{"formula": "Pd4Au3Hg", "sg": "Im-3m", "xc": "r2SCAN", "εd of occupied Au states [eV]": -3.75}